Calculated properties

r²SCAN on HSE06 geometries gives O on N's site next to interstitial F in wurtzite GaN (P63mc) (charge +1, spin 1/2, about C1 symmetry, nucleus: Ga with 4 N at 1.94 Å, 1.94 Å from the atom with the most spin) (remark: this charge is never the stable one) an e²qQ/h for ⁶⁹Ga of 14.8 MHz and an atomic spin population (Voronoi partitioning) of -0.008 electrons. r²SCAN on HSE06 geometries predicts that Mn substituting for Ga in β-Ga<sub>2</sub>O<sub>3</sub> (charge +1, spin 3/2, on the Ga site with 6 O at a mean 2.00 Å, about Cs symmetry, nucleus: Ga with 6 O at 1.92 to 2.13 Å, 3.1 Å from the atom with the most spin, mean of 2 alike) has an e²qQ/h for ⁶⁹Ga of 10.4 MHz and an atomic spin population (Voronoi partitioning) of 0.004 electrons. DD-PBE0 on HSE06 geometries gives Cr on Ga's site in InGaZnO4 (P2/m) (Ga and Zn ordered in rows, charge +2, spin 1/2, about Cs symmetry, nucleus: Ga with 5 O at 1.86 to 2.10 Å, 3.33 Å from the atom with the most spin, mean of 2 alike) an e²qQ/h for ⁶⁹Ga of 26.0 MHz and an atomic spin population (Voronoi partitioning) of 0.000 electrons.